* RhNiAg2O4 in P2/m: r²SCAN+U saturation magnetization 0.12 T, spin polarisation at the Fermi level 100 %
* U2CoC2H in Immm: r2SCAN meta-GGA saturation magnetization 0.37 T, spin polarisation at the Fermi level 67 %
* Sr3Sb in Pnma: r²SCAN+rVV10 saturation magnetization 0.068 T, spin polarisation at the Fermi level 98 %
* Ce2AgBr8 in C2/m: r²SCAN+rVV10 saturation magnetization 0.036 T, spin polarisation at the Fermi level 100 %
* NiRh3Ga2 in P-3m1: r2SCAN meta-GGA saturation magnetization 0.27 T, spin polarisation at the Fermi level -54 %
* CeAsO3 in P21/m: r²SCAN+U saturation magnetization 0.17 T
* Sc3In in Pm-3m: r2SCAN meta-GGA saturation magnetization 0.24 T, spin polarisation at the Fermi level 72 % [measured: Sc3In (P63/mmc): saturation moment per atom 0.03 μB]
* PuF3 in P63/mmc: r²SCAN+U saturation magnetization 1.11 T
* Ni3RhPt12 in P4/mmm: r2SCAN meta-GGA saturation magnetization 0.37 T, spin polarisation at the Fermi level -36 %
* BiZn2La5 in I4/mcm: r2SCAN meta-GGA saturation magnetization 0.028 T, spin polarisation at the Fermi level -19 %
* InMgYSr in P4mm: r2SCAN meta-GGA saturation magnetization 0.013 T, spin polarisation at the Fermi level -7 %
* Pd2La5As in I4/mcm: r2SCAN meta-GGA saturation magnetization 0.030 T, spin polarisation at the Fermi level 5 %